{"formula": "Ba3SrCa2", "sg": "P4/mmm", "case": "(110) surface, 6.6 Å film", "xc": "WC", "surface energy γ [J m⁻²]": 0.6}
{"formula": "tetragonal TiNi3Al4", "sg": "I4/mmm", "case": "(100) surface, 9.7-Å-thick slab", "xc": "MEAM (force field)", "surface energy γ [J m⁻²]": 1.6}
{"formula": "tetragonal MgPt2Al", "sg": "P4/mmm", "case": "(110) surface, 4.1-Å-thick slab", "xc": "HSE12s+SOC", "DOS near EF (about ±0.2 eV) [states/eV per atom]": 0.400}
{"formula": "monoclinic La4GePTe2", "sg": "P2/m", "case": "Br_P defect, 1/4 substitution", "xc": "SG4", "remark": "doubtful: it includes the strain energy of another functional's geometry", "energy of substitution [eV]": -0.1}
{"formula": "monoclinic CuBi3O6", "sg": "P2/m", "xc": "r2SCAN+D4", "remark": "doubtful", "harmonic average of the effective mass of holes over crystal directions [m0]": 2.248}
{"formula": "orthorhombic SrNi2ZnF8", "sg": "Cmmm", "xc": "hybrid DFT (HSE06)", "calculated E_gap [eV]": 5.9}
{"formula": "rhombohedral Hf4Zr3C7", "sg": "R-3m", "case": "V_Zr (q = 0) defect (site 1 of 2), relative to the pure elements, supercell of 42 atoms", "xc": "TM", "remark": "doubtful: it includes the strain energy of another functional's geometry", "E_f [eV]": 9.9}
{"formula": "cubic Ti7Al", "sg": "Fm-3m", "case": "Si_Al defect, 1/4 substitution", "xc": "r2SCAN+D3(BJ)-ATM", "DOS near EF (about ±0.4 eV) [states/eV per atom]": 1.341}